DFT results

PBEsol gives Ru adatom (single) on Ru(0001), top layer Ru_3Al in composition (remark: the same calculation in r2SCAN+rVV10 missed its lab check on metal adatoms; functionals disagree on its spin; the added element's arrangement is assumed) an adsorption energy relative to the free atom (negative = bound) of -6.233 eV.

transition-state theory on optB88-vdW//r2SCAN+rVV10 predicts that the reaction [C5H9O2]* + Mo(CO)6 → [C5H9O2]Mo(CO)5* + CO at a full inhibitor layer of pivalic acid (bound by tBuCOOH + OH* → C5H9O2* + H2O; 2.8 per nm²) on amorphous SiO2 film surface with an areal OH density of 4.1/nm² (surface cell area 1.45 nm², p = 10 Pa) (remark: not checked against measurements; one patch of a glass that a learned potential made; the slab has a lower form; with estimated vibrations) has an Arrhenius activation energy for reaction from the adsorbed state (250 °C) of 1.33 eV, a log10(k/s⁻¹) from the adsorbed state at 250 °C of -0.1, a log10 of the backward rate constant (s⁻¹) at 250 °C of 9.0 and a log10 of the fraction of impinging molecules that react at 250 °C of -10.5.

PBE0-D3(BJ)//ωB97X-D3(BJ) predicts that the gas-phase DI channel e⁻ + SiHBr2I → 2e⁻ + SiHBrI⁺ + Br (remark: not checked against measurements) has a thermochemical reaction threshold ΔE(0 K) of 11.32 eV.

HSE06 gives the V_Ga–H_i center in InGaZnO4 (indium gallium zinc oxide) (P2/m) (Ga and Zn ordered in rows, charge -1, spin 1/2, about C1 symmetry, nucleus: O with 2 Ga at 1.89 to 2.18 Å and 2 Zn at 1.98 to 1.99 Å, 2.55 Å from the atom with the most spin) (remark: this charge is never the stable one) a ¹⁷O A-tensor eigenvalue of smallest magnitude of -8.39 MHz, a principal component of A(¹⁷O) with the second-largest magnitude of -8.52 MHz, a ¹⁷O A-tensor eigenvalue of largest magnitude of -55.2 MHz and a core contribution to the ¹⁷O Fermi contact term of 12.9 MHz.